First-principles data

Formula  Space group  Case  Theory  Remark  Result
LaAgSe$_2$O$_8$  P$\bar{3}$m1  -  r²SCAN  doubtful: two programs disagree under PBEsol  m$_h$* (harmonic average over directions) 4.931 m_e
NbW$_2$S$_5$Te  -  2D sheet  TASK  -  near-Fermi-level density of states (DOS, window half-width ≈ 0.4 eV) 0.328 states/eV per atom
Cu$_4$Cd$_2$Si$_2$Te$_3$S$_5$  Pm  -  SevenNet-l3i5+D3(BJ) (machine-learned potential)  -  formation energy per atom -0.36 eV atom⁻¹
VPt$_3$  P6$_3$/mmc  (0001) slab, t$_{film}$ = 6.7 Å  AM05  doubtful: it includes the strain energy of another functional's geometry  γ$_{surf}$ 2.10 J/m²
Ni$_6$Ge$_2$Si  P$\bar{6}$2m  platinum substitutional on nickel (13-fold site), 1-in-18 replacement  LDA  -  near-Fermi-level density of states (DOS, window half-width ≈ 0.4 eV) 0.350 states/eV per atom
Zn$_3$HgSe$_4$  Cm  -  r²SCAN  -  V/N 24.3 Å^3/atom
Rb$_2$MnF$_5$  P4/mmm  germanium substitutional on manganese, 1-in-4 replacement  r²SCAN  doubtful: the moment doesn't fit the electron count, so bands are partly filled on this k-mesh  cell spin magnetic moment 4.884 Bohr magnetons; max. atomic spin moment m$_s$ 4.264 Bohr magnetons
Ga$_6$Sn  P4/nbm  (101) slab, t$_{film}$ = 9.4 Å  HSE03  -  WF 4.22 eV
BaYB12  P4/mmm  -  r²SCAN  -  a-axis lattice constant 4.171 Å; c 8.351 Å
Zr2Au2AlGa  P-4m2  -  HSE06  -  computed bandgap 0.92 eV
1T-NbS2  P-3m1  Ni substituting for Nb, 1 in 9  r2SCAN+D3(BJ)  -  a-axis lattice constant 3.382 Å; c 5.786 Å; mean distance between the dopant and its 6 nearest neighbours 2.299 Å; volumetric strain based on volume per atom -0.922 %
In2AlNAs2  P3m1  (11-20) surface, 7.9 Å film  SG4  doubtful: it includes the strain energy of another functional's geometry  γ$_{surf}$ 0.48 J/m²